Computed values

Task: estimate the DFT-r2SCAN result for an Y$_2$Pd$_6$B(0001) slab [R$\bar{3}$m, rhombohedral] (9.3 Å slab).
Answer: γ$_{surf}$ 1.36 J/m²

Task: estimate the BLYP result for P replacing Si (P$_{Si}$) (site 4 of 7) in ordered Sn$_{0.125}$Si$_{0.875}$ [Pmm2, orthorhombic] (1-in-28 replacement) (remark: doubtful: it includes the strain energy of another functional's geometry).
Answer: substitutional energy 0.48 eV

Task: estimate the DFT-PBEsol result for Mn$_2$Te$_3$ [P6$_3$/mcm, hexagonal] (remark: doubtful).
Answer: polycrystalline Poisson's ratio ν (Hill average) 0.166

Q: What does DFT (LDA) give for an Au$_3$Sb$_2$(010) slab [Ibam, orthorhombic] (11.3 Å slab) (remark: doubtful: it includes the strain energy of another functional's geometry)?
A: The γ$_{surf}$ is 0.75 J/m².

Q: What does DFT-r2SCAN give for TiNbGa$_6$ [P4/mmm, tetragonal]?
A: The a-axis lattice constant is 3.770 angstrom and the c is 8.751 angstrom.

Q: What does OFR2 give for a neutral vacant Ge site (Va$_{Ge}$) in Mg$_4$Ag$_3$Ge [R$\bar{3}$m, rhombohedral] (32 atoms per supercell)?
A: The average DOS within approximately ±0.4 eV of the Fermi level is 0.310 states/eV per atom.

Q: What does DFT-PBEsol give for a HfZrSbAs(11$\bar{2}$0) slab [P$\bar{6}$m2, hexagonal] (5.8 Å slab)?
A: The average DOS within approximately ±0.2 eV of the Fermi level is 0.477 states/eV per atom.

Q: What does DFT-r2SCAN give for Ra$_2$ScPtO$_6$ [Fm$\bar{3}$m, cubic]?
A: The average DOS within approximately ±0.4 eV of the Fermi level is 0.557 states/eV per atom.

Q: What does rVV10 give for Ga replacing Hg (Ga$_{Hg}$) (site 1 of 2) in Hg$_3$ZrSe$_2$Cl$_6$ [P2$_1$/c, monoclinic] (1-in-6 replacement)?
A: The total magnetization of the cell is 0.993 Bohr magnetons and the largest local magnetic moment (spin contribution) is 0.217 Bohr magnetons.

Task: estimate the HSE03 result for a hexagonal HoH$_3$O$_3$(0001) slab (3.5 Å slab).
Answer: VBM depth below vacuum 6.57 eV

Q: What does r2SCAN+SOC give for a neutral vacant Ba site (Va$_{Ba}$) in BaSrPdAg [F$\bar{4}$3m, cubic] (vs. pure elements, 32 atoms/cell)?
A: The E$_{form}$ is 1.88 eV.

Task: estimate the DFT-HSE06 result for a NbW$_2$Mo$_3$(010) slab [Cmmm, orthorhombic] (14.2 Å slab).
Answer: computed band gap 0.00 eV

Q: What does DFT-PBEsol give for V$_2$Se$_3$ [Cm, monoclinic]?
A: The elastic Debye temperature θ$_D$ is 328.3 K.

Q: What does DFT-r2SCAN give for neutral antisite Sn on the Se sublattice (Sn$_{Se}$) (site 4 of 4) in Pb$_7$SnSe$_8$ [P$\bar{1}$, triclinic] (32 atoms per supercell)?
A: The average nearest-neighbor outward relaxation at the defect site is 0.001 angstrom and the largest atomic shift in the host crystal is 0.124 angstrom.

Q: What does DFT-HSE06 give for an Au$_2$Cu$_8$Si(100) slab [C2/m, monoclinic] (12.7 Å slab)?
A: The work function φ is 4.50 eV.

Q: What does DFT-HSE06 give for a neutral Te-on-Se antisite (site 3 of 6) in NbW3Se6Te2 [Pm] (24-atom cell, from the pure elements) (remark: doubtful: it includes the strain energy of another functional's geometry)?
A: The E$_{form}$ is 0.62 eV.

Q: What does DFT (LDA) give for Ge$_2$BiSb$_3$Te$_8$ [Cm, monoclinic] (remark: doubtful: it includes the strain energy of another functional's geometry)?
A: The formation enthalpy is -0.11 eV/atom.

Task: estimate the PET-OMat-S (machine-learned potential) result for Rh$_8$Sn [I4/mmm, tetragonal].
Answer: incompressibility 222 GPa

Q: What does r2SCAN+SOC give for Mg3Ge2 [P43212]?
A: The average DOS within approximately ±0.4 eV of the Fermi level is 0.265 states/eV per atom.

Task: estimate the optB88-vdW result for a La$_2$RhPdGe$_4$(110) slab [Amm2, orthorhombic] (6.2 Å slab).
Answer: average DOS within approximately ±0.2 eV of the Fermi level 0.523 states/eV per atom

Q: What does WC give for a VGeO$_4$(110) slab [I4$_1$md, tetragonal] (6.6 Å slab)?
A: The E$_{vac}$ − E$_{CBM}$ is 5.34 eV.

Task: estimate the DFT-PBEsol result for Bi replacing In (Bi$_{In}$) (6-fold site) in Pt$_2$In$_3$ [P$\bar{3}$m1, trigonal] (1-in-18 replacement).
Answer: substitutional energy 1.24 eV

Q: What does DFT-r2SCAN give for Nb4WCr3N4 [Amm2]?
A: The average DOS within approximately ±0.4 eV of the Fermi level is 0.347 states/eV per atom.

Q: What does r2SCAN+D3(BJ) give for copper(II) aluminate [Fd$\bar{3}$m, cubic] (remark: doubtful: it includes the strain energy of another functional's geometry)?
A: The formation enthalpy is -2.58 eV/atom.
In experiments on it, the formation enthalpy is -2.6984 eV/atom (298 K).